Computed values

Crystal	Space group	Case	Theory	Remark	Result
CuGaSi	P4₂/mmc, tetragonal	-	revPBE	doubtful: it includes the strain energy of another functional's geometry	energy per atom referenced to the F4̄3m atomic arrangement 9.523 meV per atom
KAgB₂H₈	P3m1, trigonal	-	PBEsol	-	CBM effective mass 0.75 m_e
CsYHf₂O₆	P4/mmm, tetragonal	-	MACE-MPA-0 (machine-learned potential)	without LO-TO splitting	maximum zone-center phonon frequency (no LO-TO splitting) 797 cm-1
PtFeNi₆	Fm3̄m, cubic	+1.5% (001) biaxial strain	PET-OMat-S (machine-learned potential)	-	cell volume per atom 11.8 Å³ per atom